DFT results

Crystal & Space group & Theory & Result \\
\hline
Sr2BiAlTe5 & #36 & r2SCAN+rVV10 and r2SCAN & C11 74.2 GPa; C12 19.8 GPa; C13 28.3 GPa; C22 50.2 GPa; C23 27.5 GPa; C33 50.6 GPa \\
Cu3POSe3 & #8 & r²SCAN & C46 -8.8 GPa \\
ZnBeSe2 & #33 & r²SCAN & C44 34.7 GPa; C55 33.8 GPa; C66 40.9 GPa \\
ordered CdSe0.25S0.75 & #31 & r2SCAN+rVV10 and r2SCAN & C44 13.3 GPa; C55 13.3 GPa; C66 14.4 GPa \\
La3CoO6 & Cmc21 & r2SCAN+U and HSE06 & C44 41.4 GPa; C55 38.0 GPa; C66 33.6 GPa \\
Ca2MgAsP & Cmc21 & r²SCAN & C44 30.9 GPa; C55 42.4 GPa; C66 38.2 GPa \\
Fe2AsP3 & Pm & r²SCAN & C11 413 GPa; C12 115 GPa; C13 79.1 GPa; C22 307 GPa; C23 31.8 GPa; C33 449 GPa \\
zinc-blende BeS & - & r²SCAN & C11 165 GPa; C12 64.1 GPa; C44 87.3 GPa \\
ordered ZnGe0.5Si0.5N2 & #4 & r²SCAN & C11 362 GPa; C12 94.1 GPa; C13 138 GPa; C22 414 GPa; C23 106 GPa; C33 348 GPa \\
ZnFeO(PO4) & #9 & r2SCAN+U and HSE06 & C44 58.7 GPa; C55 61.3 GPa; C66 43.8 GPa; C15 22.8 GPa; C25 -19.3 GPa; C35 -12.4 GPa \\
Ga2Te2Se & #9 & r2SCAN+rVV10 and r2SCAN & C44 17.6 GPa; C55 15.4 GPa; C66 20.3 GPa; C15 -2.3 GPa; C25 0.2 GPa; C35 -3.6 GPa \\
Sc3InS6 & #146 & r²SCAN & C15 -3.7 GPa \\